A neutral Sb-on-Sn antisite in Sc5Sn2Sb [I4/mcm] (32-atom cell, from the pure elements) was studied in r²SCAN+SOC (remark: doubtful: it includes the strain energy of another functional's geometry), where its E_f equals -0.6 eV.
Within BLYP, neutral lithium on the silicon site (Li_Si) in cubic NiScLiSi [F-43m, no. 216] (supercell size: 32 atoms) is found to have a net spin magnetization integrated over the cell of 0.928 μ_B and a largest local spin magnetic moment μ_spin of 0.104 μ_B.
The (110) surface of TiVRuSn [F-43m] (6.7 Å film) was studied in HSE12s, where its near-Fermi-level density of states (DOS, window half-width ≈ 0.2 eV) equals 0.173 states/eV per atom, its spin polarization around the Fermi energy equals 90.10 % and its largest local spin magnetic moment μ_spin equals 2.768 μ_B.
Within HSE06+D3, a sheet of HfSn4SSe9 [Cm] (1 layer) is found to have a computed E_gap of 1.1 eV.
Within r2SCAN, tetragonal Zn2CuPt9 [P4/mmm, no. 123] is found to have an enthalpy of formation of -0.3 eV/atom.
Within HSE06, a 2D sheet of ordered GaTe0.25Se0.25S0.5 is found to have a computed E_gap of 2.4 eV.
Within PET-OMat-S (machine-learned potential), Fe4Si5Ge3 [C2] is found to have an arithmetic mean of the Voigt and Reuss shear moduli of 60.12 GPa, a polycrystalline Young's modulus (Hill) of 155.3 GPa, a frequency of the highest optical mode at Γ in the computed cell of 462.6 1/cm, a mixing enthalpy with respect to P42/mnm FeGe2 and P42/mnm FeSi2 of 17.41 meV atom⁻¹, a VRH Poisson's ratio of 0.292 and a polycrystalline longitudinal sound velocity of 6.309 km s⁻¹.
Within HISS, a 2D sheet of monoclinic ordered In0.375Ga0.625Se0.5S0.5 [Pm, no. 6] (2-layer) (remark: doubtful) is found to have a CBM depth below vacuum of 3.8 eV.
Within r²SCAN+D3(BJ)-ATM, tetragonal Pd8Nb [I4/mmm, no. 139] is found to have a near-Fermi-level density of states (DOS, window half-width ≈ 0.2 eV) of 0.714 states/eV per atom.
cubic OsAcRb2O6 [Fm-3m, no. 225] was studied in PBEsol, where its bulk modulus equals 110 GPa.
the (100) tetragonal MnW4 surface [I4/m, no. 87] (3.4 Å thick film) was studied in HISS (remark: doubtful: it includes the strain energy of another functional's geometry), where its surface energy per unit area equals 3.3 J m-2.
the (11-20) rhombohedral BiKTe2 surface [R-3m, no. 166] (6.8 Å thick film) was studied in PBEsol, where its CBM depth below vacuum equals 3.6 eV.
orthorhombic SnZr4 [Imma, no. 74] was studied in HSE06, where its near-Fermi-level density of states (DOS, window half-width ≈ 0.4 eV) equals 0.829 states/eV per atom, its arithmetic mean of the Voigt and Reuss shear moduli equals 45.11 GPa, its polycrystalline Young's modulus (Hill) equals 118.3 GPa and its VRH Poisson's ratio equals 0.311.
Strontium at the ruthenium position (Sr_Ru) in modified-fluorite ruthenia (substitution level 1/8) was studied in r2SCAN, where its near-Fermi-level density of states (DOS, window half-width ≈ 0.4 eV) equals 0.599 states/eV per atom.
HfZr6Ti5Fe2Se4 [Cm] was studied in AM05 (remark: doubtful: it includes the strain energy of another functional's geometry), where its mixing enthalpy with respect to P31m Hf3Zr3FeSe2 and P31m Zr3Ti3FeSe2 equals 12.78 meV atom⁻¹.
A neutral P vacancy (site 1 of 4) in In6GaP7 [Imm2] (28-atom cell) was studied in PBEsol, where its computed electronic gap between occupied and empty levels equals 0.000 eV.